Calculated properties

dimerized Ge(100)-(2×1) with one terminal Ge-H bond per dimer atom, etch step (*Ge)2(*GeH)GeH + HF(g) + H2O(g) → (*Ge)2GeHF + *GeH2 + H2O(g) (HF breaking the Ge-Ge dimer bond, with H2O as the proton's relay), supercell cross-section 1.28 nm²; transition-state theory on rev-vdW-DF2//r2SCAN+rVV10 (remark: r2SCAN+rVV10 missed its lab check on barriers); log₁₀[k(25 °C)/s⁻¹] for reaction from the adsorbed complex -9.4; log₁₀[k(250 °C)/s⁻¹] for reaction from the adsorbed complex -0.3; log₁₀[k(600 °C)/s⁻¹] for reaction from the adsorbed complex 4.4
the gas-phase dissociation PO → P + O; ωB97M-V//ωB97X-D3(BJ) (remark: not checked against measurements); dissociation energy at 0 K 6.23 eV